Calculated properties

hybrid DFT (HSE06) run on CdICl2 (P-1) finished: calculated band gap = 1.50 eV
r²SCAN+rVV10 run on K3As11 (Pbcn) finished: calculated band gap = 1.62 eV
hybrid DFT (HSE06) run on LaCuW2O8 (P-1) finished: calculated band gap = 2.70 eV
hybrid DFT (HSE06) run on C2H9N5O7 (P-1) finished: calculated band gap = 2.95 eV